Simulation summary

compound	space group	system	functional	remark	surface energy σ [J/m^2]	measured
monoclinic Sr2PdZnSi6	Cm, No. 8	(010) surface, 6.6 Å film	PET-OMat-S (machine-learned potential)	-	0.6	-
orthorhombic Ta2WSi6	C222, No. 21	(001) surface, 13.1 Å film	MACE-MPA-0 (machine-learned potential)	-	2.1	-
trigonal Ga3PAsSb	P3m1, No. 156	(11-20) surface, 4.1 Å film	GGA-PBE	doubtful: it includes the strain energy of another functional's geometry	0.4	-
orthorhombic NaSi2N3	Cmc21, No. 36	(110) surface, 4.8 Å film	CHGNet 0.3.0 (machine-learned potential)	-	1.1	-
Al2AsP	P3m1	(11-20) surface, 11.9 Å film	GGA-PBE	-	0.7	-
orthorhombic Si2CGe	Pmc21, No. 26	(110) surface, 15.1 Å film	r²SCAN	doubtful: it includes the strain energy of another functional's geometry	0.7	-
TaNbP2	Pc	(010) surface, 4.7 Å film	WC	doubtful: it includes the strain energy of another functional's geometry	2.3	-
rhombohedral In3Al2As2Sb3	R3m, No. 160	(11-20) surface, 6.7 Å film	revPBE+D3(BJ)	doubtful: it includes the strain energy of another functional's geometry	0.7	-
trigonal AgCuAl	P3m1, No. 156	(11-20) surface, 5.6 Å film	EAM (force field)	-	1.3	-
Ag2PdO2	Immm	(010) surface, 4.6 Å film	r²SCAN	-	0.9	-
B20 RuGe	-	(001) surface, 7.3 Å film	GGA-PBE	-	1.6	-
orthorhombic ordered Hf0.5Ti0.5Si	Pmc21, No. 26	(010) surface, 15.4 Å film	GGA-PBE	-	2.3	-
anatase HfO2	I41/amd	(001) surface, 5.3 Å film	r²SCAN	doubtful: it includes the strain energy of another functional's geometry	1.5	-
MgS2	R-3m	(11-20) surface, 5.9 Å film	vdW-DF-cx	doubtful: it includes the strain energy of another functional's geometry	0.8	-
stishovite (silicon dioxide)	P42/mnm, No. 136	(001) surface, 9.4 Å film	LAK	doubtful: it includes the strain energy of another functional's geometry	2.9	SiO2 (amorphous, fused silica): mean surface energy = 0.3 J/m² (approximate, solid-vapour)
Zintl phase sodium thallide	-	(001) surface, 11.2 Å film	PET-MAD-S 1.6 (machine-learned potential)	-	0.4	-
hexagonal Ba2Ag2CS	P-6m2, No. 187	(11-20) surface, 6.4 Å film	GGA-PBEsol	-	0.6	-
PdCd3	Pm-3m	(111) surface, 9.6 Å film	GGA-PBEsol	-	0.8	-
trigonal B3BiAsSb	P3m1, No. 156	(11-20) surface, 5.5 Å film	GGA-PBE	doubtful: it includes the strain energy of another functional's geometry	0.9	-
rutile vanadium(IV) oxide	-	(001) surface, 7.1 Å film	BLYP	doubtful: it includes the strain energy of another functional's geometry	1.1	-
face-centered cubic metallic lithium	-	(001) surface, 12.9 Å film	PET-OMat-S (machine-learned potential)	-	0.4	-
hcp palladium	-	(0001) surface, 4.6 Å film	GGA-PBEsol	doubtful: it includes the strain energy of another functional's geometry	1.6	Pd (fcc, Fm-3m): mean surface energy = 2.1 J/m²
w-aluminium nitride	-	(10-10) surface, 13.5 Å film	SCAN	doubtful: it includes the strain energy of another functional's geometry	2.4	-
Mn2AlAs	P21	(100) surface, 9.4 Å film	r²SCAN	doubtful: it includes the strain energy of another functional's geometry	1.1	-
tetragonal SrAgCoAs2	P4/nmm, No. 129	(100) surface, 8.7 Å film	PET-OMat-S (machine-learned potential)	-	0.7	-
Mg3ZnO4	R-3m	(11-20) surface, 6.0 Å film	rigid-ion Morse (force field)	-	2.0	-
GaAlP2	P-4m2	(100) surface, 9.6 Å film	PET-OMat-S+D3(BJ) (machine-learned potential)	-	1.1	-
cuprite dicopper oxide	-	(111) surface, 9.9 Å film	LDA+U	doubtful: it includes the strain energy of another functional's geometry	1.1	-
monoclinic ScBN2	C2/m, No. 12	(001) surface, 9.8 Å film	GGA-PBE	-	0.5	-
NiAs-type nickel bismuthide	-	(11-20) surface, 8.2 Å film	WC	doubtful: it includes the strain energy of another functional's geometry	0.9	-
tetragonal FeGe2 (iron digermanide)	I4/mcm, No. 140	(101) surface, 9.4 Å film	GGA-PBEsol	not the ground state	1.3	-
rhombohedral Ga2NP	R3m, No. 160	(11-20) surface, 7.0 Å film	PET-OMAD-S (machine-learned potential)	-	0.6	-